First-principles data

compound, symmetry, system, functional, remark, result
BaBiPO6, P312, -, mBJ, -, CBM effective mass 0.73 m_0
Pb2ZnSeTe2, I4/mmm, -, OFR2, doubtful: it includes the strain energy of another functional's geometry, formation energy -0.34 eV atom⁻¹
C6H2B2Cl2O4, P-1, at a pressure of 2 GPa, HSE06+D3(BJ), doubtful, directionally averaged hole effective mass (harmonic mean) 1.462 m_0
C10H10Cl2CdN6O2, P-1, -, rVV10, -, formation energy -0.34 eV atom⁻¹
Au2In3Bi2, Fmm2, -, DFT (PBEsol), -, formation energy -0.03 eV atom⁻¹
Mg6Co2Ag, P-3m1, -, DFT (PBEsol), -, formation energy 0.12 eV atom⁻¹
MgCdSeTe, R3m, -1% (10-10) biaxial strain, DFT (PBEsol), -, cell volume per atom 29.9 Å3/atom
ZnN6, C2, at 6 GPa, TPSSh, -, theoretical E_g^dir 3.662 eV; median optical transition energy 6.788 eV